First-principles data

crystal, space group, case, functional, remark, result
amorphous phase of In-Ga-Zn-O with 4:1:1 cation stoichiometry, -, "In atom (with a share of the trapped electrons; neighbours O at 2.10, 2.19, 2.21, 2.34 and 2.50 Å; nearest metal In at 2.74 Å; 2.72 Å from the defect) at interstitial H (charge -1; as a hydroxyl; nearest metals In at 2.6 Å, In at 2.7 Å, In at 2.7 Å, In at 3.0 Å and In at 3.1 Å)", LAK ΔSCF on r²SCAN geometries, "not checked against measurements; a learned potential made the glass; it may ionize in a larger cell; metals trap two of the electrons, and in HSE06 such forms are almost never as stable as charge +1; without the cell's charged background, about 0.2 eV higher per unit of positive charge", "EB(In 3d) − ⟨EB(In 3d, defect-free film)⟩ -0.42 eV"
amorphous phase of In-Ga-Zn-O with 3:2:1 cation stoichiometry, -, "In atom (neighbours O at 2.09, 2.12, 2.21, 2.33 and 2.45 Å; H at 1.85 Å; nearest metal Zn at 3.10 Å; 1.85 Å from the defect) at interstitial H (charge -1; as H on metal; nearest metals In at 1.9 Å, In at 1.9 Å, Zn at 2.3 Å, In at 2.7 Å and Ga at 3.3 Å)", HSE06 ΔSCF on r²SCAN geometries, "not checked against measurements; a learned potential made the glass; usually not the lowest form at this charge; without the cell's charged background, about 0.2 eV higher per unit of positive charge", "EB(In 3d) − ⟨EB(In 3d, defect-free film)⟩ 0.33 eV"
a-InZnO (In:Zn = 1:1), -, "In atom (neighbours O at 2.07, 2.11, 2.17 and 2.22 Å; H at 1.88 Å; nearest metal Zn at 3.01 Å; 1.88 Å from the defect) at interstitial H (charge -1; as H on metal; nearest metals In at 1.9 Å, Zn at 2.0 Å, In at 2.2 Å, In at 3.0 Å and In at 3.4 Å)", HSE06 ΔSCF on r²SCAN geometries, "not checked against measurements; a learned potential made the glass; usually not the lowest form at this charge; includes a lasting rearrangement of the glass; without the cell's charged background, about 0.2 eV higher per unit of positive charge", "EB(In 3d) − ⟨EB(In 3d, defect-free film)⟩ 0.00 eV"
a-InZnO (In:Zn = 1:2), -, "In atom (with a share of the trapped electrons; neighbours O at 2.08, 2.14 and 2.24 Å; nearest metal Zn at 2.46 Å; 3.08 Å from the defect) at an O vacancy holding one H (charge -1; as H on metal; the missing O was bonded to 3 Zn; nearest metals Zn at 1.7 Å, Zn at 1.7 Å, Zn at 2.8 Å, Zn at 3.1 Å and In at 3.1 Å)", HSE06 ΔSCF on r²SCAN geometries, "not checked against measurements; a learned potential made the glass; it may ionize in a larger cell; metals trap two of the electrons, and in HSE06 such forms are almost never as stable as charge +1; includes a lasting rearrangement of the glass; without the cell's charged background, about 0.2 eV higher per unit of positive charge", "EB(In 3d) − ⟨EB(In 3d, defect-free film)⟩ -0.72 eV"
amorphous phase of In-Ga-Zn-O with 1:2:1 cation stoichiometry, -, metal atom (of those within 4 Å) whose 1s level changes most at an O vacancy (charge +2), LAK ΔSCF on r²SCAN geometries, "not checked against measurements; a learned potential made the glass; without the cell's charged background, about 0.2 eV higher per unit of positive charge; some sites aren't minima in HSE06; some sites include a lasting rearrangement of the glass", "min. ΔBE(In 3d) (6 In sites, vs. mean In BE of the defect-free film) -0.13 eV; highest indium 3d binding-energy shift among the 6 sites occupied by indium, with that element's mean in the defect-free film taken as zero 1.10 eV"
a-InGaO (In:Ga = 2:1), -, "In atom (with a share of the trapped electrons; neighbours O at 2.07, 2.16, 2.33 and 2.63 Å; nearest metal In at 2.94 Å; 2.13 Å from the defect) at interstitial H (charge -1; as a hydroxyl; nearest metals In at 2.1 Å, In at 2.4 Å, In at 2.4 Å, In at 2.7 Å and In at 2.8 Å)", LAK ΔSCF on r²SCAN geometries, "not checked against measurements; a learned potential made the glass; the structure isn't a minimum in HSE06; it may ionize in a larger cell; metals trap two of the electrons, and in HSE06 such forms are almost never as stable as charge +1; without the cell's charged background, about 0.2 eV higher per unit of positive charge", "EB(In 3d) − ⟨EB(In 3d, defect-free film)⟩ -0.59 eV"
wurtzite GaN, P63mc, "indium–scandium complex (In_Ga–Sc_Ga), charge 0, atom: In with 4 N at 2.10 to 2.11 Å, part of the defect", PBEsol ΔSCF on r²SCAN geometries, "such values missed their lab check, which had only other elements", In 3d binding energy minus that of indium substituting for gallium in charge state 0 0.01 eV
amorphous In-Ga-Zn oxide (In:Ga:Zn = 3:1:1), -, "In atom (neighbours O at 2.08, 2.15, 2.16, 2.23 and 2.30 Å; H at 1.97 Å; nearest metal Ga at 3.06 Å; 1.97 Å from the defect) at an O vacancy holding one H (charge +1; as H on metal; the missing O was bonded to 3 In; nearest metals In at 2.0 Å, In at 2.1 Å, In at 2.3 Å, Zn at 2.8 Å and Ga at 3.3 Å)", r²SCAN ΔSCF, "not checked against measurements; a learned potential made the glass; includes a lasting rearrangement of the glass; without the cell's charged background, about 0.2 eV higher per unit of positive charge", "EB(In 3d) − ⟨EB(In 3d, defect-free film)⟩ -0.04 eV"
a-InGaO (In:Ga = 1:1), -, "In atom (neighbours O at 2.07, 2.10, 2.14, 2.25 and 2.31 Å; nearest metal Ga at 3.28 Å; 3.21 Å from the defect) at an O vacancy (charge +2; the missing O was bonded to 3 In; nearest metals In at 2.7 Å, In at 2.7 Å, Ga at 2.8 Å, In at 2.9 Å and In at 3.2 Å)", LAK ΔSCF on r²SCAN geometries, "not checked against measurements; a learned potential made the glass; without the cell's charged background, about 0.2 eV higher per unit of positive charge", "EB(In 3d) − ⟨EB(In 3d, defect-free film)⟩ 0.66 eV"
amorphous phase of In-Ga-Zn-O with 1:3:2 cation stoichiometry, -, "In atom (neighbours O at 2.03, 2.07, 2.19, 2.22 and 2.27 Å; nearest metal Ga at 3.05 Å; 2.29 Å from the defect) at an O vacancy (charge +2; the missing O was bonded to 2 In, 1 Ga and 1 Zn; nearest metals Zn at 2.2 Å, In at 2.3 Å, In at 2.3 Å, Ga at 2.9 Å and Ga at 3.2 Å)", HSE06 ΔSCF on r²SCAN geometries, "not checked against measurements; a learned potential made the glass; without the cell's charged background, about 0.2 eV higher per unit of positive charge", "EB(In 3d) − ⟨EB(In 3d, defect-free film)⟩ 0.36 eV"
zinc-blende InP, F-43m, "magnesium–vacancy complex (Mg_In–V_P), charge +2, atom: In with 3 P at 2.49 to 2.50 Å, 3.1 Å from the defect", PBEsol ΔSCF on r²SCAN geometries, "such values missed their lab check, which had only other elements; one k-point can split like atoms by about 0.3 eV", ΔEB(In 3d) relative to the perfect crystal 0.95 eV
a-InZnO (In:Zn = 2:1), -, "In atom (with a share of the trapped electrons; neighbours O at 2.07, 2.11 and 2.15 Å; nearest metal In at 2.94 Å; 3.76 Å from the defect) at an O vacancy holding one H (charge -1; as H on metal; the missing O was bonded to 3 In and 1 Zn; nearest metals In at 1.8 Å, In at 2.3 Å, Zn at 2.7 Å, In at 3.7 Å and In at 3.8 Å)", r²SCAN ΔSCF, "not checked against measurements; a learned potential made the glass; it may ionize in a larger cell; metals trap two of the electrons, and in HSE06 such forms are almost never as stable as charge +1; without the cell's charged background, about 0.2 eV higher per unit of positive charge", "EB(In 3d) − ⟨EB(In 3d, defect-free film)⟩ -0.57 eV"
amorphous phase of In-Ga-Zn-O with 2:3:1 cation stoichiometry, -, "In atom (neighbours O at 2.13, 2.14, 2.16, 2.19, 2.19 and 2.62 Å; nearest metal Ga at 3.04 Å; 1.94 Å from the defect) at an O vacancy (charge +2; the missing O was bonded to 1 In and 2 Ga; nearest metals In at 1.9 Å, Ga at 2.5 Å, Ga at 2.6 Å, Ga at 3.0 Å and Ga at 3.3 Å)", LAK ΔSCF on r²SCAN geometries, "not checked against measurements; a learned potential made the glass; without the cell's charged background, about 0.2 eV higher per unit of positive charge", "EB(In 3d) − ⟨EB(In 3d, defect-free film)⟩ 0.55 eV"
a-InZnO (In:Zn = 5:1), -, "In atom (neighbours O at 2.12, 2.14, 2.16, 2.17, 2.19 and 2.28 Å; nearest metal In at 3.13 Å; 2.7 Å from the defect) at interstitial H (charge +1; as a hydroxyl; nearest metals In at 2.6 Å, In at 2.7 Å, In at 2.7 Å, In at 2.8 Å and In at 2.8 Å)", r²SCAN ΔSCF, "not checked against measurements; a learned potential made the glass; without the cell's charged background, about 0.2 eV higher per unit of positive charge", "EB(In 3d) − ⟨EB(In 3d, defect-free film)⟩ -0.37 eV"
amorphous In2O3, -, "random atom, without defects", HSE06 ΔSCF on r²SCAN geometries, not checked against measurements; a learned potential made the glass, "average In 3d binding energy shift of 14 sites with respect to the In average in the defect-free film 0.01 eV; In 3d core-level shift (CLS) from the mean In 3d BE of the defect-free film, minimum across 14 sites -0.30 eV; highest of 14 site-resolved indium 3d binding-energy shifts, with the indium mean in the defect-free film taken as zero 0.37 eV; 1σ spread of the In 3d core-level binding-energy shift over 14 sites 0.19 eV; average O 1s binding energy shift of 56 sites with respect to the O average in the defect-free film 0.02 eV; O 1s core-level shift (CLS) from the mean O 1s BE of the defect-free film, minimum across 56 sites -0.62 eV"
monoclinic HfO2, -, "indium–vacancy complex (In_Hf–V_O), charge -3, on the O site with 3 Hf at 2.04 to 2.14 Å, atom: In with 4 O at 2.14 to 2.77 Å, part of the defect", HSE06 ΔSCF on r²SCAN geometries, "such values missed their lab check, which had only other elements", In 3d binding energy minus that of indium substituting for hafnium in charge state -1 -1.07 eV